Calculated properties

Task: estimate the DFT-PBEsol result for a neutral H interstitial (H_i) in Ta2VO6 (P-31m) (supercell size: 27 atoms) (remark: doubtful: the moment doesn't fit the electron count, so bands are partly filled on this k-mesh).
Answer: total spin magnetic moment of the cell 9.331 μ_B and maximum spin magnetic moment on a single atom 2.264 μ_B

Q: What does TASK give for Hg on the Ga site (Hg_Ga) (site 1 of 2) in ordered In0.375Ga0.25Al0.375P (Cm) (1 in every 4 substituted) (remark: doubtful: the moment doesn't fit the electron count, so bands are partly filled on this k-mesh)?
A: The total spin magnetic moment of the cell is 0.546 μ_B and the maximum spin magnetic moment on a single atom is 0.105 μ_B.